DFT results

| Crystal | Symmetry | System | Theory | Remark | Result | measured |
|---|---|---|---|---|---|---|
| cubic perovskite CsCdF3 | Pm-3m | - | DFT (LDA) | - | calculated largest gap near EF 2.982 eV; calculated highest occupied to lowest unoccupied eigenvalue gap 2.982 eV | - |
| GaInO6Sc2 | Cm, monoclinic | neutral vacant O site (Va_O) (next to 2 Ga), 30-atom cell | RPBE | - | calculated largest gap near EF 2.607 eV; calculated highest occupied to lowest unoccupied eigenvalue gap 2.607 eV | - |
| Mo3Se4Te4W | Pm, monoclinic | - | vdW-DF-cx | - | calculated largest gap near EF 0.644 eV; calculated highest occupied to lowest unoccupied eigenvalue gap 0.644 eV | - |
| Zn2SiO4 | I-42d | - | HSE06@PBE | - | calculated largest gap near EF 4.477 eV; calculated highest occupied to lowest unoccupied eigenvalue gap 4.477 eV | Zn2SiO4 (willemite, R-3): band gap = 5.4 eV |
| GeO8Sn3 | Immm, orthorhombic | Bi atom occupying a Sn lattice site (Bi_Sn) (site 2 of 2), 1 in 6 | revPBE+D3(BJ) | - | calculated largest gap near EF 0.295 eV; calculated highest occupied to lowest unoccupied eigenvalue gap 0.000 eV | - |
| rhombohedral alite (tricalcium silicate) | - | S atom occupying an O lattice site (S_O) (site 1 of 9), 1 in 15 | optB88-vdW | - | calculated largest gap near EF 3.730 eV; calculated highest occupied to lowest unoccupied eigenvalue gap 3.730 eV | - |
| Ge3Si3N8 | C2 | O substituting for N (site 1 of 4), 6.25% O | DFT-PBE | doubtful | calculated largest gap near EF 1.037 eV | - |
| O4SiSn | I-4, tetragonal | Bi atom occupying a Si lattice site (Bi_Si), 1 in 5 | DFT (LDA) | - | calculated largest gap near EF 1.945 eV; calculated highest occupied to lowest unoccupied eigenvalue gap 0.246 eV | - |
| N2ScY | C2/m, monoclinic | - | DFT-r2SCAN | - | calculated largest gap near EF 0.492 eV; calculated highest occupied to lowest unoccupied eigenvalue gap 0.492 eV | - |
| Sc2AlN3 | P-3m1 | Si substituting for Al, 1 in 4 | WC | - | calculated largest gap near EF 0.231 eV; calculated highest occupied to lowest unoccupied eigenvalue gap 0.000 eV | - |
| tungsten disulfide | - | two-dimensional structure | DFT-r2SCAN | - | calculated largest gap near EF 1.940 eV; calculated highest occupied to lowest unoccupied eigenvalue gap 1.940 eV | - |
| HfO6SnZn2 | R3, rhombohedral | Ag atom occupying a Zn lattice site (Ag_Zn) (site 1 of 2), 1 in 8 | DFT-r2SCAN | - | calculated largest gap near EF 2.172 eV; calculated highest occupied to lowest unoccupied eigenvalue gap 0.000 eV | - |